Calculated properties

Formula & Case & Functional & Remark & Result \\
\hline
clean copper (111) surface & ordered monolayer of the phosphonic acid C11H25O3P (R-PO(OH)2 → RPO3H* + ½ H2, R = undecyl), grafting density 5.21 molecules/nm², 2 per simulation cell & r2SCAN+rVV10 on rev-vdW-DF2 geometries & not checked against measurements & average reaction energy per adsorbate (uncoated surface and gas as reference, negative = favourable) -2.49 eV; substrate work function before coating 4.95 eV \\
clean tungsten (110) surface & ordered monolayer of the thiol C11H22S (R-SH → RS* + ½ H2, R = undec-10-enyl), grafting density 3.54 molecules/nm², 1 per simulation cell & r2SCAN+rVV10 on rev-vdW-DF2 geometries & not checked against measurements & average reaction energy per adsorbate (uncoated surface and gas as reference, negative = favourable) -3.47 eV; substrate work function before coating 5.01 eV \\
bare α-Al2O3(0001) & ordered monolayer of the carboxylic acid C11H5F17O2 (R-COOH → RCOO* + H*, R = 1H,1H,2H,2H-perfluorodecyl, H* on a surface anion), 2.04 molecules per nm², 2 per cell & rev-vdW-DF2 & not checked against measurements; a surface atom has sunk, which raises the work function, and another form may be as low & average reaction energy per adsorbate (uncoated surface and gas as reference, negative = favourable) -3.13 eV; ΔE_rxn per unit area (vs uncoated surface + gas, negative if exothermic) -6.4 eV/nm² \\
bare Ru(0001) & ordered monolayer of the sulfonic acid C12H26O3S (R-SO3H → RSO3* + ½ H2, R = dodecyl), 3.17 molecules per nm², 1 per cell & rev-vdW-DF2 & not checked against measurements & average reaction energy per adsorbate (uncoated surface and gas as reference, negative = favourable) -2.61 eV; ΔE_rxn per unit area (vs uncoated surface + gas, negative if exothermic) -8.3 eV/nm²; substrate work function before coating 5.34 eV \\
bare monoclinic HfO2(-111) & ordered monolayer of the alcohol C18H38O (R-OH → RO* + H*, R = octadecyl, H* on a surface anion), 4.58 molecules per nm², 2 per cell & BEEF-vdW on rev-vdW-DF2 geometries & not checked against measurements; protons moved, so the layer isn't quite the equation's product & average reaction energy per adsorbate (uncoated surface and gas as reference, negative = favourable) -1.83 eV \\
bare (100)-oriented TiN surface & ordered monolayer of the phosphonic acid C11H25O3P (R-PO(OH)2 → RPO3H* + ½ H2, R = undecyl), grafting density 3.2 molecules/nm², 2 per simulation cell & rev-vdW-DF2 & not checked against measurements & average reaction energy per adsorbate (uncoated surface and gas as reference, negative = favourable) -3.83 eV; ΔE_rxn per unit area (vs uncoated surface + gas, negative if exothermic) -12.3 eV/nm²; substrate work function before coating 3.18 eV \\
clean molybdenum (110) surface & ordered monolayer of the thiol C6H6S (R-SH → RS* + ½ H2, R = phenyl), grafting density 3.58 molecules/nm², 1 per simulation cell & BEEF-vdW on rev-vdW-DF2 geometries & not checked against measurements & average reaction energy per adsorbate (uncoated surface and gas as reference, negative = favourable) -2.36 eV; substrate work function before coating 4.79 eV \\
low-cristobalite SiO₂(101) with single (non-geminal) silanols at an areal density of 4.9 nm⁻² & ordered monolayer of the silanetriol C12H28O3Si (O-H* + R-Si(OH)3 → O-Si(OH)2R* + H2O, R = dodecyl), grafting density 4.9 molecules/nm², 2 per simulation cell & rev-vdW-DF2 & not checked against measurements; the silanes aren't cross-linked & average reaction energy per adsorbate (uncoated surface and gas as reference, negative = favourable) -1.57 eV; ΔE_rxn per unit area (vs uncoated surface + gas, negative if exothermic) -7.7 eV/nm² \\